Computed values

Formula  Space group  System  Method  Computed energy gap [eV]
rhombohedral BiLuO$_{2}$  R$\bar{3}$m  uniaxially strained by +1.5% along [0001]  LDA (VWN)  0.00